C10H11ClN2O2S (space group P-1); r2SCAN+rVV10 shifted to the HSE06 gap; n(589 nm) at 16° from the a axis 1.58; index of refraction at 589 nm along a principal axis tilted 35° from b 1.92; principal index of refraction at λ = 589 nm with vibration direction 32° from c 2.05
C5H6O6U (space group P21/c); r2SCAN+rVV10; U-site Vzz 104 ×10²¹ V/m²; quadrupole asymmetry parameter for uranium 0.03
La4SnCBi (space group Cmcm); r2SCAN; unscreened plasma frequency 1.84 eV; Fermi-surface rms average of vF 2.88 ×10⁵ m/s; ρ0 × λ 44.5 ×10⁻¹⁶ Ω m²; smallest principal plasma frequency 1.28 eV; maximum Drude plasma frequency 2.20 eV; resistivity–mean free path product along the best axis 31.0 ×10⁻¹⁶ Ω m²
Ca2SnO4 (space group Imma); GW (G₀W₀@r2SCAN); theoretical min. direct gap 4.87 eV; QP weight at the VBM 0.77; quasiparticle renormalization factor Z at the CBM 0.84; theoretical E_gap with SO coupling 4.41 eV; theoretical direct band gap with SOC 4.86 eV; vs measured: Ca2SnO4 (Pbam): band gap 5.05 eV